According to r²SCAN, C15 Laves phase BaPd2 (Fd-3m) has a net moment of 0.00 μB/atom.
According to GGA-PBE, SrAuBi (P63mc, no. 186) has a net moment of 0.00 μB/atom.
At the rev-vdW-DF2 level, HgCl2 (P-3m1) shows a net moment of 0.00 μB/atom.
According to r²SCAN, HfOsIr (Pnma) has a net moment of 0.00 μB/atom.
At the GGA-PBE level, LiZnPS4 (I-4) shows a net moment of 0.00 μB/atom.
According to r²SCAN, Ca3La2Fe3O12 (P-1) has a net moment of 0.00 μB/atom.
At the r²SCAN+rVV10 level, ordered K0.5Na0.5FeSe2 (I-4, no. 82) shows a net moment of 0.00 μB/atom.
At the r²SCAN level, CeRhPt2 (P4/mmm, no. 123) shows a net moment of 0.00 μB/atom.
According to r²SCAN, PtCuGa (Imm2, no. 44) has a net moment of 0.00 μB/atom.
According to r²SCAN, LuRh3B2 (P6/mmm, no. 191) has a net moment of 0.00 μB/atom.
At the HSEsol level, AgSi2BP4 (I-4, no. 82) shows a net moment of 0.00 μB/atom.
According to HSE06+D3, BiGaO3 (R3c, no. 161) has a net moment of 0.00 μB/atom.
At the r²SCAN level, MnGa4P5 (I-4, no. 82) shows a net moment of 0.40 μB/atom.
According to r²SCAN, LiBeN (I4/mcm, no. 140) has a net moment of 0.00 μB/atom.
According to r²SCAN, MgW3N6 (P63/mmc, no. 194) has a net moment of 0.00 μB/atom.
At the r²SCAN level, NaLi2NbO4 (P21/m, no. 11) shows a net moment of 0.00 μB/atom.
According to r²SCAN, CeTl (P4/mmm, no. 123) has a net moment of 0.00 μB/atom.
At the r²SCAN+rVV10 level, ordered Ta0.5Nb0.5BO4 (I-4m2, no. 119) shows a net moment of 0.00 μB/atom.
According to r²SCAN, BaRuH8 (I-4m2, no. 119) has a net moment of 0.00 μB/atom.
According to r²SCAN, KLuHgF6 (P-6, no. 174) has a net moment of 0.00 μB/atom.
According to r²SCAN, CsF2 (I4/mmm) has a net moment of 0.00 μB/atom.
At the r²SCAN+rVV10 level, SnTaS3 (Pnma, no. 62) shows a net moment of 0.00 μB/atom.
At the r²SCAN level, copper tungsten selenide (I-42m, no. 121) shows a net moment of 0.00 μB/atom.
According to GGA-PBE, CsCuO2 (Cmcm) has a net moment of 0.00 μB/atom.